Calculated properties

r2SCAN run on YPd4Cu2Si (R-3m), +0.75% biaxial strain in the (0001) plane finished: density of states within about 0.2 eV of the Fermi energy = 0.444 states/eV per atom, E(ε) − E(0) = 1.188 meV atom⁻¹, direction-averaged in-plane stress σip (positive for tension) = 1.605 GPa
r2SCAN run on WMoSb3 (No. 8), 2 GPa finished: density of states within about 0.2 eV of the Fermi energy = 0.384 states/eV per atom
PBEsol run on VMn2Ge (P4/mmm) finished: density of states within about 0.2 eV of the Fermi energy = 0.724 states/eV per atom, mean Fermi velocity ⟨vF⟩ = 2.309 10⁵ m/s, spin polarization P close to the Fermi level = -75.05 %, largest local magnetic moment (spin contribution) = 0.670 Bohr magnetons
rSCAN run on Hf7Ru (I4/mmm) finished: density of states within about 0.2 eV of the Fermi energy = 1.285 states/eV per atom